{"compound": "AlWO4", "space_group": "C2/m, No. 12", "system": "Mo-for-Al substitution, 1 out of 8", "method": "DFT (PBEsol)", "remark": "doubtful: the cells may differ in a second way, such as a distortion that only some of them made, so their differences needn't come from the stated change", "energy of substitution [eV]": 4.64}
{"compound": "Al2Ru", "space_group": "I4/mmm, No. 139", "system": "Sb-for-Ru substitution, 1 out of 9", "method": "WC", "remark": "doubtful: it includes the strain energy of another functional's geometry", "energy of substitution [eV]": 5.01}
{"compound": "9R-BaRuO3", "space_group": "R-3m", "system": "Y substituting for Ba (site 2 of 2), 1 in 6", "method": "PET-OMAD-S (machine-learned potential)", "energy of substitution [eV]": -0.71}
{"compound": "V2InYO8", "space_group": "I-4m2, No. 119", "system": "Ta-for-vanadium substitution (site 2 of 2), 1 out of 6", "method": "DFT (PBEsol)", "energy of substitution [eV]": -0.47}
{"compound": "TaLu2LaO7", "space_group": "Cmcm, No. 63", "system": "Nb-for-Ta substitution, 1 out of 4", "method": "r2SCAN meta-GGA", "energy of substitution [eV]": 0.79}
{"compound": "Si8Ge3Sn5", "space_group": "P1, No. 1", "system": "Pb-for-Sn substitution (next to 1 Ge and 3 Si), 1 out of 10", "method": "HSE06 hybrid DFT", "energy of substitution [eV]": 0.61}
{"compound": "Zr3AlC2 MAX phase", "space_group": "P63/mmc", "system": "Au substituting for Zr (6-fold site), 1 in 24", "method": "PET-OMAD-S (machine-learned potential)", "energy of substitution [eV]": 6.14}
{"compound": "V2NiSe6", "space_group": "C2/m, No. 12", "system": "Ti-for-vanadium substitution, 1 out of 6", "method": "r2SCAN+D3(BJ)", "energy of substitution [eV]": -1.05}
{"compound": "Ga5AuTe8", "space_group": "C2, No. 5", "system": "Br-for-Te substitution (site 2 of 4), 1 out of 16", "method": "HSE06 hybrid DFT", "remark": "doubtful", "energy of substitution [eV]": 0.17}
{"compound": "β-gallium telluride", "system": "Sn-for-Te substitution, 1 out of 16", "method": "r2SCAN+D3(BJ)", "energy of substitution [eV]": 2.07}
{"compound": "In4Pt3", "space_group": "R-3m, No. 166", "system": "Cd-for-In substitution (7-fold site), 1 out of 16", "method": "PET-OMAD-S (machine-learned potential)", "energy of substitution [eV]": 0.44}
{"compound": "β-selenium dioxide", "system": "Sn-for-Se substitution (site 1 of 2), 1 out of 16", "method": "PET-OMat-S+D3(BJ) (machine-learned potential)", "energy of substitution [eV]": -2.09}